Calculated properties

At the r²SCAN with half a core hole level, an O atom (neighbours Ga at 1.87 Å (which has 4 O), Ga at 2.04 Å (4 O), In at 2.16 Å (4 O); 1.81 Å from the defect) at an O vacancy (charge +2; the missing O was bonded to 3 In and 1 Ga; nearest metals Ga at 2.1 Å, In at 2.3 Å, In at 2.6 Å, In at 2.6 Å and Ga at 3.3 Å) in low-density a-InGaZnO4 (ρ = 5.53 g/cm³) (1 eV broadening, energies calibrated against the measured ZnO peak) (remark: such values missed their lab check; a learned potential made the glass; includes a lasting rearrangement of the glass) shows an O K-edge absorption onset at a cross section of 0.25 Mb of 531.94 eV, a centroid energy of the O K-edge absorption spectrum between 528 and 548 eV of 538.47 eV, a position of the 1st of 3 absorption peaks at the O K edge of 533.5 eV, an O K-edge NEXAFS peak energy (2nd peak out of 3) of 537.8 eV and an E_peak (O K-edge absorption, peak 3 of 3) of 542.8 eV.